{"formula": "ordered W0.25Mo0.75N", "sg": "P-6m2", "case": "(11-20) surface, 7.1 Å film", "xc": "PBEsol", "surface energy [J/m²]": 2.8}
{"formula": "GaInPSb", "sg": "R3m", "case": "(11-20) surface, 4.2 Å film", "xc": "PBE+D3(BJ)", "remark": "doubtful: it includes the strain energy of another functional's geometry", "surface energy [J/m²]": 0.4}
{"formula": "NiCoB2", "sg": "P2_1/m", "case": "(001) surface, 10.7 Å film", "xc": "PBEsol", "mean distance to the nearest neighbour [Å]": 1.919, "distance between the film's outermost nuclei [Å]": 9.456, "shortest distance between two atoms [Å]": 1.779}
{"formula": "SnVSe4", "sg": "P2/m", "xc": "vdW-DF-cx", "density of states within about 0.2 eV of the Fermi level [states/eV per atom]": 0.567, "spin polarisation near the Fermi level [%]": 40.97, "largest spin moment on one atom [μB]": 0.814}
{"formula": "AgCuO", "sg": "Cmme", "xc": "PBEsol0", "theoretical band gap [eV]": 2.2}
{"formula": "WSSe", "sg": "P-6m2", "case": "vanadium substituting for W (next to 6 S), 1 in 8", "xc": "PBE+D3(BJ)", "substitution energy [eV]": -0.2}
{"formula": "Nb2TiN3", "sg": "Cmcm", "case": "(010) surface, 15.3 Å film", "xc": "PBEsol", "surface energy [J/m²]": 2.4}
{"formula": "PtTiSi2", "case": "slab cut parallel to the (010) plane, about 11 Å thick (on the ordered crystal's own axes), with Ge for the outermost Si", "xc": "rVV10", "work function [eV]": 4.2}